tetragonal ScNbGa (#129) was studied in DFT-r2SCAN (remark: elastically unstable), where its elastic constant (C11) equals 132 GPa, its elastic constant (C12) equals 138 GPa, its elastic constant (C13) equals 52.2 GPa, its elastic constant (C33) equals 208 GPa, its elastic constant (C44) equals 61.5 GPa and its elastic constant (C66) equals 97.2 GPa.